Simulation summary

* K2NaLiS2 (space group P-4m2): LC-ωPBE calculated bandgap energy 9.05 eV
* MgGaAlSeS2Te (space group P1), (001) plane strained biaxially by -1.6%: r²SCAN+SOC calculated bandgap energy 2.49 eV